DFT results

- BiSc3(BO3)4 in R32: r²SCAN ordinary refractive index 1.986, refractive index nc (E ∥ c) 1.897
- Ba3Ti2O7 in Fmm2: r²SCAN refractive index for light polarized along the a axis 2.230, refractive index nb (E ∥ b) 2.209, refractive index nc (E ∥ c) 2.183